## AlN(0001) slab in which three of every four top aluminum atoms carry NH₂ and the fourth carries NH₃, reaction N-H* + MoO2Br2 → N-MoO2Br* + HBr, lateral cell area 1.00 nm², under 10 Pa of gas
transition-state theory on r²SCAN+rVV10 results
remark: this method missed its lab check on sticking probabilities; includes a surface proton's move; the adsorbed by-product has given its proton to another atom; the polar slab has an unscreened field
log10(r_net / s⁻¹) per site at 150 °C, competing reactions neglected: 0.2
log10(r_net / s⁻¹) per site at 250 °C, competing reactions neglected: 0.4
log10(r_net / s⁻¹) per site at 350 °C, competing reactions neglected: 0.4
log10(r_net / s⁻¹) per site at 450 °C, competing reactions neglected: 0.3

## the gas-phase reaction InH2(OMe) → InH + MeOH
ωB97M(2)//PBE0-D3(BJ) results
remark: not checked against measurements
one-step activation enthalpy at 298 K: 184.6 kJ mol⁻¹

## elementary step NH₃* + Cl* ⟶ NH₂* + HCl* on Cl-precovered Mo(110) at 8.9 Cl per nm², 1.12 nm² surface supercell
harmonic transition-state theory on optB88-vdW//rev-vdW-DF2 results
remark: the same calculation in rev-vdW-DF2 missed its lab check on clean surfaces' barriers; the layer rearranges into a higher form than its reference, and a lower one may exist; the barrier may be too high, as the path starts above the reactants' lowest state
log10 k_fwd (s⁻¹ per site, unit coverages) at 200 °C: 2.7
log10 k_fwd (s⁻¹ per site, unit coverages) at 300 °C: 4.6
log10 k_fwd (s⁻¹ per site, unit coverages) at 400 °C: 5.9

## AbA BaB AbA BaB polytype of 4-layer MoSe₂, stacking listed bottom to top, anions in uppercase
LDA results
remark: not checked against measurements
difference in mean electrostatic potential at the atomic sites (layer 2 minus layer 1, counted from the bottom): 13.6 mV
difference in mean electrostatic potential at the atomic sites (layer 3 minus layer 2, counted from the bottom): 0.0 mV
difference in mean electrostatic potential at the atomic sites (layer 4 minus layer 3, counted from the bottom): -13.6 mV